| formula | case | theory | remark | result |
|---|---|---|---|---|
| amorphous phase of In-Ga-Zn-O with 2:2:1 cation stoichiometry | O atom (bonded to 1 In, 2 Ga and 1 Zn at 1.98 to 2.29 Å), defect-free, quenched sample 6 | LAK on r2SCAN geometries | such values missed their lab check; a learned potential made the glass | ¹⁷O quadrupole coupling constant (C_Q) -2.39 MHz |
| the reaction CH3CH2CH2* → CH3CH2CH* + H* on Ir(211) | - | r2SCAN+rVV10//rev-vdW-DF2 | the same calculation in rev-vdW-DF2 missed its lab check | activation energy (Ea) relative to the adsorbed reactant state 0.10 eV |
| reaction Mo((CH3)3CN)2(N(CH3)2)2(g) + 4 SiH3Cl(g) → MoSi2(s) + (CH3)3CNH2(g) + CH3C(CH2)CH3(g) + 2 CH3NCH2(g) + 2 SiCl2(g) + 5 H2(g) + NH3(g) | - | RPBE//rev-vdW-DF2 | this method missed its lab check, putting depositions too far uphill | electronic contribution to the reaction energy 1.82 eV; reaction free energy ΔG(T = 200 °C, pi = 1 bar for each gas) -2.99 eV; reaction free energy ΔG(T = 300 °C, pi = 1 bar for each gas) -3.92 eV; reaction free energy ΔG(T = 400 °C, pi = 1 bar for each gas) -4.86 eV |
| SrHfO3 (perovskite, 8 f.u.) with 1 Ga-for-Hf and 1 Nb-for-Hf substitutions | lowest arrangement found, stress-free, space group P-1, pseudocubic axes a ≤ b ≤ c, single domain at 0 K and fixed strain | DFT-LDA | not checked against measurements | large-signal εr (E ∥ c, ±1 MV/cm) 33.8; induced polarisation along the c axis at 1 MV/cm 2.90 μC cm⁻²; stored energy density at 1 MV/cm along the c axis 1.45 J/cm³ |
| amorphous InGaZnO4 generated with a cooling rate of 3 K/ps | Ga atom (bonded to 4 O; 2.89 Å from the defect) at an O vacancy holding two H (charge +2; as one H on metal and a hydroxyl; the missing O was bonded to 3 Ga; nearest metals Ga at 1.6 Å, Ga at 2.1 Å, Ga at 2.7 Å, Ga at 2.9 Å and In at 3.4 Å) | r2SCAN meta-GGA | such values missed their lab check; a learned potential made the glass; includes a lasting rearrangement of the glass | ⁷¹Ga C_Q 17.3 MHz; asymmetry ηQ of the quadrupole coupling tensor 0.75 |
| polar orthorhombic (Pca21) ZrO2 with Al on 3.12% of the cation sites, Gd on 3.12% of the cation sites and compensating vacancies on 1.56% of the O sites | stress-free, one quasi-random Zr30AlGdO63 cell, single domain, axis 1 the long one and 3 along the polarization as counted from fluorite | DFT (PBEsol) | not checked against measurements | d33 piezoelectric coefficient -2.7 pm/V; d31 piezoelectric coefficient -2.9 pm/V; d32 piezoelectric coefficient -2.8 pm/V; d15 piezoelectric coefficient -2.8 pm/V; d24 piezoelectric coefficient 12.1 pm/V; substrate-clamped piezoelectric response d33,f along c -4.47 pm/V |
| Ti at the Cu(111)/C-terminated 3C-SiC(-1-1-1) coincidence interface | one solute atom per 0.72 nm², matched at 13:9 surface cells, rotated by 13.9°, SiC strained by -1.4% and -1.4% | RPBE | the same calculation in r2SCAN missed its lab check; an idealized interface, with no sites tried inside the SiC; includes a transfer of charge that parted faces wouldn't have | change in ideal work of separation per segregant atom, Rice-Wang thermodynamic model, segregant on the SiC fracture surface (negative if embrittling) -1.11 eV |
| dissociation step *CNH → *NH + *C on the (111) facet of Rh | - | rev-vdW-DF2 | this method missed its lab check | activation energy (Ea) relative to the adsorbed reactant state 1.43 eV |